Relaxed structures from a DFT study of the etch step (*Ge)2(*GeH)Ge(OH) + H2O(g) + NH3(g) → (*Ge)(*GeH)Ge(OH)2 + *GeH + NH3(g) (H2O breaking the Ge-Ge back bond, with NH3 as the proton's relay) on Ge(100)-(2×1), with one H on each dimer atom

They can include metastable forms, forms that only their symmetry keeps from distorting, and reference structures, such as a clean host or a free molecule. Many lattices were held, and may come from another functional. Learned potentials proposed many of the starting structures, and made any amorphous part.

A slab (56 Ge, 26 H and 2 O atoms), relaxed in r2SCAN+rVV10 with the first 32 atoms held:
84
Lattice="11.3135 0 0 0 11.3135 0 0 0 27.5" pbc="T T F"
H 3.677 0.849 6.007
H 9.331 0.846 6
H 4.808 1.98 6.007
H 10.467 1.982 6
H 0.846 3.674 6
H 6.505 3.677 6.007
H 1.982 4.811 6
H 7.637 4.808 6.007
H 3.674 6.503 6
H 9.334 6.505 6.007
H 4.811 7.639 6
H 10.465 7.637 6.007
H 0.849 9.334 6.007
H 6.503 9.331 6
H 1.98 10.465 6.007
H 7.639 10.467 6
Ge 2.828 0 6.937
Ge 8.485 0 6.937
Ge 0 2.828 6.937
Ge 5.657 2.828 6.937
Ge 2.828 5.657 6.937
Ge 8.485 5.657 6.937
Ge 0 8.485 6.937
Ge 5.657 8.485 6.937
Ge 1.414 1.414 8.352
Ge 7.071 1.414 8.352
Ge 4.243 4.243 8.352
Ge 9.899 4.243 8.352
Ge 1.414 7.071 8.352
Ge 7.071 7.071 8.352
Ge 4.243 9.899 8.352
Ge 9.899 9.899 8.352
Ge 5.668 0.01 9.754
Ge 11.288 0.022 9.761
Ge 8.498 2.805 9.767
Ge 2.814 2.851 9.772
Ge 0.04 5.627 9.769
Ge 5.631 5.676 9.765
Ge 2.85 8.45 9.76
Ge 8.468 8.5 9.756
Ge 4.251 1.438 11.129
Ge 7.047 4.229 11.104
Ge 9.904 7.055 11.089
Ge 1.41 9.887 11.077
Ge 7.079 9.935 11.202
Ge 9.897 1.417 11.26
Ge 1.445 4.245 11.291
Ge 4.246 7.067 11.27
Ge 8.472 5.642 12.444
Ge 2.818 11.302 12.44
Ge 5.66 2.848 12.545
Ge 0.004 8.469 12.455
Ge 5.66 8.558 12.639
Ge 11.311 2.829 12.72
Ge 8.494 11.284 12.706
Ge 2.87 5.652 12.798
Ge 7.185 7.116 13.88
Ge 1.46 1.294 13.987
Ge 6.997 1.424 14.027
Ge 9.812 4.33 14.013
Ge 1.323 7.143 14.036
Ge 9.974 9.788 14.016
Ge 4.149 9.966 13.995
Ge 4.316 4.116 14.181
H 6.205 6.191 14.612
Ge 5.094 0.49 15.287
Ge 3.278 2.21 15.307
Ge 8.116 3.163 15.332
Ge 10.758 6.189 15.296
Ge 8.984 7.951 15.287
Ge 2.294 9.008 15.282
Ge 0.513 10.763 15.27
Ge 6.049 4.39 15.987
H 5.482 0.085 16.731
H 2.821 2.512 16.745
H 8.678 2.616 16.672
H 11.125 5.8 16.746
H 8.56 8.344 16.716
H 2.692 8.644 16.73
H 0.135 11.165 16.716
O 6.182 5.92 16.918
O 5.411 3.346 17.334
H 5.989 2.599 17.529
H 5.973 5.687 17.833

A slab (56 Ge, 26 H and 2 O atoms), relaxed in r2SCAN+rVV10 with the first 32 atoms held:
84
Lattice="11.3135 0 0 0 11.3135 0 0 0 27.5" pbc="T T F"
H 3.677 0.848 6.007
H 9.331 0.846 6
H 4.808 1.98 6.007
H 10.467 1.982 6
H 0.846 3.674 6
H 6.505 3.677 6.007
H 1.982 4.811 6
H 7.637 4.808 6.007
H 3.674 6.503 6
H 9.334 6.505 6.007
H 4.811 7.639 6
H 10.465 7.637 6.007
H 0.848 9.334 6.007
H 6.503 9.331 6
H 1.98 10.465 6.007
H 7.639 10.467 6
Ge 2.828 0 6.937
Ge 8.485 0 6.937
Ge 0 2.828 6.937
Ge 5.657 2.828 6.937
Ge 2.828 5.657 6.937
Ge 8.485 5.657 6.937
Ge 0 8.485 6.937
Ge 5.657 8.485 6.937
Ge 1.414 1.414 8.352
Ge 7.071 1.414 8.352
Ge 4.243 4.243 8.352
Ge 9.899 4.243 8.352
Ge 1.414 7.071 8.352
Ge 7.071 7.071 8.352
Ge 4.243 9.899 8.352
Ge 9.899 9.899 8.352
Ge 11.29 0.026 9.762
Ge 2.814 2.845 9.757
Ge 8.509 2.814 9.769
Ge 11.302 5.647 9.754
Ge 5.639 5.682 9.766
Ge 2.862 8.463 9.76
Ge 8.464 8.498 9.773
Ge 5.684 11.279 9.772
Ge 4.259 1.416 11.098
Ge 7.092 4.27 11.108
Ge 9.876 7.061 11.132
Ge 1.425 9.902 11.078
Ge 1.375 4.234 11.202
Ge 9.896 1.416 11.264
Ge 4.25 7.07 11.27
Ge 7.067 9.869 11.287
Ge 0.011 8.495 12.443
Ge 5.685 2.845 12.455
Ge 2.842 11.309 12.456
Ge 8.474 5.65 12.553
Ge 2.748 5.663 12.634
Ge 0.019 2.829 12.712
Ge 8.483 11.311 12.719
Ge 5.665 8.444 12.796
Ge 4.177 4.12 13.872
Ge 1.505 1.328 14.011
Ge 6.994 1.501 14.021
Ge 1.334 7.158 14.002
Ge 10.011 9.845 13.99
Ge 4.168 9.987 14.034
Ge 9.886 4.316 14.054
Ge 7.191 6.99 14.178
H 5.064 5.091 14.683
Ge 5.13 0.546 15.292
Ge 3.35 2.303 15.274
Ge 10.821 6.214 15.319
Ge 9.099 8.026 15.312
Ge 2.302 9.016 15.278
Ge 0.541 10.791 15.273
Ge 8.156 3.18 15.356
Ge 6.952 5.258 16.006
H 5.505 0.186 16.748
H 8.691 2.597 16.685
H 2.976 2.75 16.707
H 4.736 5.018 16.73
H 11.262 5.84 16.749
H 8.782 8.51 16.741
H 2.671 8.621 16.728
H 0.146 11.173 16.718
O 5.577 5.218 17.155
O 8.189 5.808 17.199
H 7.751 6.111 18.003

A slab (56 Ge, 26 H and 2 O atoms), relaxed in r2SCAN+rVV10 with the first 32 atoms held:
84
Lattice="11.3135 0 0 0 11.3135 0 0 0 27.5" pbc="T T F"
H 3.677 0.849 6.007
H 9.331 0.846 6
H 4.808 1.98 6.007
H 10.467 1.982 6
H 0.846 3.674 6
H 6.505 3.677 6.007
H 1.982 4.811 6
H 7.637 4.808 6.007
H 3.674 6.503 6
H 9.334 6.505 6.007
H 4.811 7.639 6
H 10.465 7.637 6.007
H 0.849 9.334 6.007
H 6.503 9.331 6
H 1.98 10.465 6.007
H 7.639 10.467 6
Ge 2.828 0 6.937
Ge 8.485 0 6.937
Ge 0 2.828 6.937
Ge 5.657 2.828 6.937
Ge 2.828 5.657 6.937
Ge 8.485 5.657 6.937
Ge 0 8.485 6.937
Ge 5.657 8.485 6.937
Ge 1.414 1.414 8.352
Ge 7.071 1.414 8.352
Ge 4.243 4.243 8.352
Ge 9.899 4.243 8.352
Ge 1.414 7.071 8.352
Ge 7.071 7.071 8.352
Ge 4.243 9.899 8.352
Ge 9.899 9.899 8.352
Ge 11.291 0.025 9.761
Ge 2.813 2.847 9.757
Ge 8.509 2.814 9.767
Ge 11.303 5.647 9.752
Ge 5.639 5.682 9.764
Ge 2.862 8.463 9.759
Ge 8.464 8.498 9.772
Ge 5.684 11.278 9.771
Ge 4.258 1.416 11.095
Ge 7.092 4.27 11.105
Ge 9.876 7.061 11.13
Ge 1.424 9.901 11.076
Ge 1.376 4.235 11.201
Ge 9.895 1.415 11.262
Ge 4.249 7.068 11.268
Ge 7.066 9.865 11.286
Ge 0.01 8.495 12.441
Ge 5.686 2.843 12.452
Ge 2.844 11.306 12.452
Ge 8.474 5.648 12.55
Ge 2.747 5.664 12.634
Ge 0.021 2.826 12.706
Ge 8.48 11.309 12.716
Ge 5.664 8.438 12.797
Ge 4.179 4.12 13.869
Ge 1.505 1.325 14.003
Ge 6.991 1.498 14.019
Ge 9.89 4.314 14.045
Ge 1.332 7.16 14.001
Ge 10.008 9.843 13.986
Ge 4.166 9.984 14.033
Ge 7.191 6.981 14.18
H 5.063 5.089 14.683
Ge 5.125 0.546 15.29
Ge 3.347 2.303 15.268
Ge 8.169 3.17 15.349
Ge 10.819 6.212 15.314
Ge 9.095 8.024 15.309
Ge 2.299 9.016 15.279
Ge 0.537 10.791 15.268
Ge 6.966 5.243 16.012
H 5.501 0.188 16.746
H 8.713 2.585 16.673
H 2.971 2.749 16.701
H 4.754 4.957 16.733
H 11.26 5.837 16.743
H 8.78 8.509 16.737
H 2.668 8.621 16.727
H 0.143 11.18 16.712
O 5.589 5.179 17.159
O 8.188 5.811 17.21
H 7.739 6.059 18.028
